Simulation summary

Nb₃B₄ (Immm); DFT-r2SCAN; work of adhesion W_ad on Ru(0001) (r2SCAN): 4.36 J/m²; r2SCAN wetting ratio with Ru(0001): 0.774
Zr₅MoZn₄ (P4/mmm), partner: Ru(0001), face: (1 1 0); DFT-r2SCAN; work of adhesion W_ad on Ru(0001) (r2SCAN): 4.36 J/m²; r2SCAN wetting ratio with Ru(0001): 0.775; interface energy γ_int with the (0001) face of ruthenium from r²SCAN: 0.32 J/m²
TaNi₂Al₅ (I4/mmm); DFT-r2SCAN; work of adhesion W_ad on Ru(0001) (r2SCAN): 4.33 J/m²; interface energy γ_int with the (0001) face of ruthenium from r²SCAN: 0.03 J/m²; r2SCAN wetting ratio with Ru(0001): 0.77